Within PBEsol, Ta substituting for Nb in YNb2Pd9 in P4/mmm (1 in 8) is found to have a substitution energy of -0.2 eV.

Sb substituting for Ge (site 1 of 2) in Y8Ge5Sn in I-4 (1 in 10) was studied in LDA (remark: doubtful: it includes the strain energy of another functional's geometry), where its substitution energy equals -0.4 eV.